Simulation summary

With HSE06, we obtain for Sr2ScOsO6 (C2/m) a computed E_gap of 1.79 eV.